Simulation summary

| Formula | Symmetry | System | Method | Remark | Result |
|---|---|---|---|---|---|
| IrCu intermetallic | C2/m | - | HSE06 | doubtful: it includes the strain energy of another functional's geometry | E$_{form}$ 0.20 eV atom⁻¹ |
| hafnium tantalum silicide HfTaSi | P4/nmm | (100) face, 11.3 Å slab | HISS | doubtful: it includes the strain energy of another functional's geometry | surface energy per unit area 2.79 J/m^2 |
| KCl2 | C2/m | (010) surface, 6.5 Å film | PBEsol | - | computed E$_g$^dir 2.264 eV |
| Al8 C3 N4 | R$\bar{3}$m | F at the N position (site 2 of 2), 1 of 12 replaced | HSE06 | - | substitution energy E$_{sub}$ 0.32 eV |
| Na3CaYS4 | P-43m | - | r²SCAN | - | E$_{form}$ -1.58 eV atom⁻¹ |
| Cl6 Cs2 Se1 | Fm$\bar{3}$m | (110) face, 14.5 Å slab | HSE06 | - | surface energy per unit area 0.08 J/m^2 |
| ordered Rb$_{0.5}$Na$_{0.5}$HgBr$_3$ | R$\bar{3}$ | (11$\bar{2}$0) face, 7.1 Å slab | vdW-DF2 | doubtful: the cells may differ in a second way, such as a distortion that only some of them made, so their differences needn't come from the stated change | electron affinity (EA) 4.52 eV |
| antiperovskite Ca$_3$GeN | - | - | OFR2 | - | D(E) averaged from about 0.4 eV below to about 0.4 eV above E$_F$ 0.675 states/eV per atom |